First-principles data

## ErCd3 (Cmcm), dilute Si solute
r²SCAN results
remark: it replaces Cd; with a chemical potential of -0.17 eV for the replaced atom
solution enthalpy referenced to the pure solute element: 0.03 eV

## Cu (No. 225), isolated Ag solute atom
r²SCAN results
remark: it replaces Cu
solution enthalpy referenced to the pure solute element: 0.56 eV
dissolution energy at saturation: 0.56 eV
volume change: 6.3 Å³ per solute atom
binding energy Eb of the most strongly bound adjacent solute–vacancy pair: 0.16 eV

## orthorhombic PtSi (Pnma), dilute Ag solute
r²SCAN results
remark: it replaces Si; with a chemical potential of -0.44 eV for the replaced atom
solution enthalpy referenced to the pure solute element: 0.08 eV